DFT results

* Si4 V1 W2 Zr1 (space group No. 12): DFT (PBEsol) mean distance between the vanadium site and the 4 closest atoms 2.439 Å